{"compound": "Ba₂SrMnS₅O", "space_group": "I4mm, #107", "method": "DFT-PBEsol", "remark": "doubtful: the cell and its end members may not have kept one structure", "energy of mixing from Ba2SrMnO6 and Ba2SrMnS6 in the Fm-3m structure [meV/atom]": -10.00}